DFT results

Crystal, Symmetry, System, Theory, Remark, ΔE vs. I212121 order [meV atom⁻¹], Direction-averaged hole mass mh (harmonic mean) [m0]
monoclinic CuAlSSe, "Pc, No. 7", "P1 chemical order, 50% hetero-pairs", DFT (PBEsol), doubtful: it relaxed to a cell whose proportions differ from the given one's by over 8%, -1.686, 0.505